First-principles data

According to r²SCAN, NaY$_{12}$Zr$_{2}$MoO$_{24}$ (space group R$\bar{3}$) (remark: the magnetic order is undecided) has a maximum atomic magnetic moment μ$_{max}$ of 1.73 Bohr magnetons, a magnetization of 0.06 T and an energy by which FM order is favored over the best competing order of 0.0 meV per magnetic atom.
According to r2SCAN+rVV10, without spin-orbit coupling, averaged at 300 K, over all directions, InNb$_{4}$Te$_{4}$Se$_{4}$ (space group R3m) has an average effective mass of holes of 6.36 mₑ.
At the r²SCAN level, barium ruthenium trioxide (BaRuO$_{3}$) (space group P2$_{1}$/m) shows a bulk elastic modulus of 79 GPa.
At the r2SCAN+U level, IrVO$_{4}$ (space group P2$_{1}$) shows an E$_{form}$ of -1.73 eV atom⁻¹.
According to r²SCAN, Cu$_{4}$Te$_{2}$SeF (space group I$\bar{4}$2m) has a D$_{calc}$ of 6.22 g/cm^3, an energy relative to the most stable decomposition products of 113 meV atom⁻¹, a cohesion energy of 3.28 eV atom⁻¹ and an electronic density of states at the Fermi level N(E$_{F}$) of 0.47 per eV per atom.
At the r²SCAN level, ZnAl2P2S (space group P3m1) shows a total magnetic moment per atom of 0.00 μB/atom.
According to r²SCAN, RbBaZrNbO$_{6}$ (space group F$\bar{4}$3m) has a clamped-ion permittivity ε$_{∞}$ computed with the r2SCAN functional of 4.93.
According to r²SCAN, Cs$_{2}$Na$_{10}$Pt$_{13}$Cu$_{10}$ (space group C2/m) has a volume of 19.0 Å³/atom.
According to HSE, Cs$_{4}$La$_{3}$YSe$_{8}$ (space group R$\bar{3}$m) has a theoretical bandgap of 2.84 eV.
At the r²SCAN level, Nb$_{4}$Au$_{2}$TlCN (space group R3m) shows an E$_{form}$ of -0.48 eV atom⁻¹.
At the r2SCAN+rVV10 level, Ca$_{2}$TeSe (space group P6$_{3}$/mmc) shows a G of 31 GPa and a Young's modulus of elasticity of 77 GPa.
At the LDA level, Cr$_{2}$GaGeC (space group P$\bar{6}$m2) shows an E$_{form}$ of -0.16 eV atom⁻¹.
According to r²SCAN, Sc$_{2}$SnS$_{4}$ (space group Pnma) has an E$_{form}$ of -1.67 eV atom⁻¹.
According to r2SCAN+U+rVV10, cupric selenate (CuSeO$_{4}$) (space group P$\bar{1}$) has a G of 27 GPa and a Young's modulus of elasticity of 68 GPa.
According to r²SCAN, Ba$_{8}$Zn$_{9}$Al$_{2}$Si$_{35}$ (space group R3) has an average formation energy E$_{f}$ for a vacancy set of 1.74 eV.
At the GGA-PBEsol level, B2 ruthenium monoaluminide (elements: metals) shows a lowest energy change on exchanging the positions of two dissimilar atoms of 2.23 eV.
At the r²SCAN level, EuNi$_{2}$As$_{2}$ (space group P4/nmm) shows a bulk elastic modulus of 112 GPa.
At the r²SCAN level, Ba$_{3}$Pt$_{2}$ZrO$_{9}$ (space group P6$_{3}$/mmc) shows a D$_{calc}$ of 8.02 g/cm^3, an energy relative to the most stable decomposition products of -8 meV atom⁻¹ and a cohesion energy of 5.63 eV atom⁻¹.
According to r2SCAN+rVV10, MgGe3Se6 (space group R3) has a total magnetic moment per atom of 0.00 μB/atom.
At the HSE level, Lu2S3 (space group Ia-3) shows a theoretical direct gap E$_{g}$^dir of 3.22 eV and a theoretical electronic band gap E$_{g}$ with SOC included of 3.18 eV. In experiments on Lu2S3 (corundum, R-3c), the band gap is 3.18 eV.
At the r²SCAN level, La$_{6}$Ce$_{3}$N$_{10}$ (space group R3m) shows an E$_{form}$ of -1.55 eV atom⁻¹.
According to r²SCAN, La$_{3}$In$_{2}$Al$_{3}$O$_{12}$ (space group Ia$\bar{3}$d) has a volume of 13.2 Å³/atom.
According to DD-r2SCANH with spin-orbit coupling, Mg$_{2}$W$_{3}$O$_{8}$ (space group P6$_{3}$mc) has a smallest vertical gap relative to the band gap E$_{g}$, both from DD-r2SCANH of 0.07 eV.
According to r²SCAN, Sr2As7I (space group P213) has an E$_{form}$ of -0.74 eV atom⁻¹.
At the r2SCANh level, EuIn$_{15}$Te$_{7}$Se$_{16}$I (space group P1) shows a maximum atomic magnetic moment μ$_{max}$ of 6.91 Bohr magnetons and a magnetization of 0.06 T.
At the r²SCAN level, Zr$_{3}$GaO (space group Cmcm) shows an E$_{form}$ of -1.50 eV atom⁻¹.
According to r2SCAN with the RPA's correction, a neutral O vacancy in NaTiSi2O6 (space group C2/c) has an oxygen vacancy energy E$_{vac}$ with the random-phase approximation (RPA) correction of 5.83 eV.
According to r2SCAN+rVV10, Ta$_{2}$CBi$_{2}$ (space group R$\bar{3}$m) has a total magnetic moment per atom of 0.00 μB/atom.
According to HSE, Sb$_{3}$O$_{4}$F$_{7}$ (space group P2$_{1}$/m) has a theoretical bandgap of 3.40 eV.
At the r2SCAN+rVV10, against HSE06's band edges level, a H interstitial defect in InAlSi$_{2}$Se$_{4}$S$_{2}$ (space group C2) shows a depth of the defect's deepest level from the nearer band edge of 0.84 eV, a position of the defect's donor level below E$_{CBM}$ of 0.84 eV, an acceptor CTL w.r.t. VBM of 1.22 eV and a formation energy of interstitial H⁺ with the Fermi level at the valence band maximum of 0.31 eV.
At the r²SCAN level, BaPt$_{4}$Ge$_{12}$ (space group Im$\bar{3}$) (no spin) shows a G of 18.1 GPa and a Young's modulus of elasticity of 51.4 GPa.
According to HSE06 (on a learned potential's structures, which DFT didn't relax again where its forces were small, with any size correction from that potential's own relaxations, and in HSE06's lattice), Be4B6O13 (space group R3m) has a HSE06-calculated migration energy E$_{m}$ of Cu_i along the easiest route of 4.00 eV.